DFT results

compound; system; theory; remark; result
hydroxylated monoclinic HfO2(-111), with 2.3 terminal OH and 2.3 bridging OH per nm²; "Cl atom (in Cl2Hf; bonded to Hf, and to Hf of the surface) of the adsorbed product of the step O-H* + O-HfCl3* → (O)2HfCl2* + HCl (earlier: HfCl4 binds at O-H and loses Cl as HCl), coverage 0.76 per nm²"; r2SCAN+rVV10; the product may have lower forms; "d(Cl–Hf) 2.39 angstrom; length of the Cl-Hf bond to the substrate 3.11 angstrom; z coordinate relative to the highest non-hydrogen atom of the slab without adsorbate 1.4 angstrom"
hydroxylated (111) surface of MgO with a bridging OH coverage of 13.1 nm⁻²; "Cl atom (in Cl3Hf; bonded to Hf; accepting an H bond from O; one of 3 alike) of the adsorbed product of the step O-H* + HfCl4 → O-HfCl3* + HCl, coverage 1.09 per nm²"; r2SCAN+rVV10; the product may have lower forms; "d(Cl–Hf) 2.41 angstrom; H···acceptor distance of the hydrogen bond accepted from O 2.24 angstrom; z coordinate relative to the highest non-hydrogen atom of the slab without adsorbate 2.9 angstrom"
α-cristobalite SiO2 (101) with silanol number αOH = 4.9 nm⁻² (single silanols); "Cl atom (in Cl3H2HfO3Si; bonded to Hf; one of 3 alike) of the adsorbed product of the step Si-O-H* + HfCl4 → Si-O-HfCl3* + HCl (earlier: SiCl4 binds at O-H and loses Cl as HCl, then H2O replaces the grafted group's Cl with OH, releasing HCl (three times)), coverage 0.61 per nm²"; r2SCAN+rVV10; the product may have lower forms; "d(Cl–Hf) 2.38 angstrom; z coordinate relative to the highest non-hydrogen atom of the slab without adsorbate 2.6 angstrom"